First-principles data

## tetragonal CuIrSn2Ti2(001) surface (space group #122)
r²SCAN results
remark: may be polar
surface energy: 1.9 J/m2

## half-Heusler CuMgSn
r²SCAN results
calculated band gap: 0.0 eV

## tetragonal O2TeY2(103) surface (space group #139)
r²SCAN+rVV10 results
surface energy: 1.0 J/m2

## CsLaBe4N4 (space group P4/mcc)
HSE results
calculated least direct gap: 2.35 eV

## TiN on 2.75 nm HfO2 and 0.4 nm SiO2, cap plane with 2 Al and 1 Ta, oxygen plane with 3 vacant, contact plane with 4 vacant
GGA-PBEsol results
work of separation: 9.12 J/m²

## BeAl3As3I2 (space group C2221)
HSE06+D3 results
calculated least direct gap: 2.55 eV
density: 4.23 g/cm³
energy above competing phases: 31 meV/atom

## tetragonal ClLi3O (space group #129)
optB86b-vdW results
density: 1.93 g/cm³
energy above competing phases: 152 meV/atom

## rhombohedral GeRh3Sr2(0001) surface (space group #166)
r²SCAN results
work function: 2.2 eV